Computed values

ScYAl2N4 (#6), at the lattice parameters of ScInAl2N4 | PBE | nearest-neighbor distance averaged over all atoms 1.944 Å | mean distance between the yttrium site and the 4 closest atoms 2.176 Å
wurtzite BeTe (P63mc), +1.5% uniaxial strain along [11-20], other dimensions held | PBEsol | nearest-neighbor distance averaged over all atoms 2.434 Å | smallest first-neighbour distance of tellurium 2.434 Å | largest Te–ligand distance in the first coordination shell 2.445 Å
TiBiSc2O6 (#155), at the lattice parameters of TiYSc2O6 | PBE | nearest-neighbor distance averaged over all atoms 2.002 Å | mean distance between the bismuth site and the 3 closest atoms 2.277 Å
GaBSb2 (#156), at the lattice parameters of InBSb2 | PBEsol | nearest-neighbor distance averaged over all atoms 2.461 Å | mean distance between the gallium site and the 4 closest atoms 2.667 Å
Ti2Nb5 (C2/m), +2% biaxial strain in the (001) plane, other dimensions held | PBE | nearest-neighbor distance averaged over all atoms 2.851 Å | smallest first-neighbour distance of niobium 2.837 Å | largest Nb–ligand distance in the first coordination shell 3.454 Å
Cu3Ni3In2Sb2 (#25), ε_biax = -3.6% in the (001) plane, all other strains zero | PBEsol | nearest-neighbor distance averaged over all atoms 2.430 Å | smallest first-neighbour distance of indium 2.515 Å | largest In–ligand distance in the first coordination shell 2.803 Å
WTa3O8 (#47), at the lattice parameters of WV3O8 | PBE | nearest-neighbor distance averaged over all atoms 1.922 Å | mean distance between the tantalum site and the 6 closest atoms 1.970 Å
ReAg2Cl6 (R-3), -2.4% biaxial strain in the (0001) plane, other dimensions held | rev-vdW-DF2 | nearest-neighbor distance averaged over all atoms 2.399 Å | smallest first-neighbour distance of rhenium 2.362 Å | largest Re–ligand distance in the first coordination shell 2.362 Å